Computed values

LuNi₂ Laves phase by r²SCAN => mean E_vac for a set of vacancies 1.41 eV